Calculated properties

Task: estimate the r2SCAN+rVV10 result for a 6-atom Pd nanocluster on the CH3-capped Si(111) surface, one CH3 per top Si atom (minimum-energy piled-up or vertical arrangement) (remark: may include a change of the surface itself; an atom lies within the surface).
Answer: minimum intra-cluster Pd-Pd bond length 2.51 Å, d_min(H_surf) 1.90 Å, sum of the Hirshfeld spin moments of the cluster atoms 2.0 μB and cluster/support interaction energy with the isolated cluster kept at its adsorbed geometry (positive for attraction) 3.83 eV

Task: estimate the r2SCAN+rVV10 result for Pd4 cluster on W(110) (lowest-energy flat-lying configuration).
Answer: minimum intra-cluster Pd-Pd bond length 2.76 Å, d_min(W_surf) 2.54 Å, total Bader charge of the cluster -2.05 e, sum of the Hirshfeld spin moments of the cluster atoms 0.0 μB and cluster/support interaction energy with the isolated cluster kept at its adsorbed geometry (positive for attraction) 17.27 eV

Task: estimate the r2SCAN+rVV10 result for a 6-atom Pd cluster on monolayer MoS2 (lowest flat-lying form).
Answer: minimum intra-cluster Pd-Pd bond length 2.76 Å, d_min(S_surf) 2.26 Å, total Bader charge of the cluster 0.50 e, sum of the Hirshfeld spin moments of the cluster atoms 0.0 μB and cluster/support interaction energy with the isolated cluster kept at its adsorbed geometry (positive for attraction) 7.89 eV

Q: What does r2SCAN+rVV10 give for Pd5 cluster on Cu(111) (minimum-energy piled-up or vertical arrangement)?
A: The minimum intra-cluster Pd-Pd bond length is 2.64 Å, the d_min(Cu_surf) is 2.47 Å, the total Bader charge of the cluster is -0.64 e, the sum of the Hirshfeld spin moments of the cluster atoms is 0.0 μB and the cluster/support interaction energy with the isolated cluster kept at its adsorbed geometry (positive for attraction) is 9.28 eV.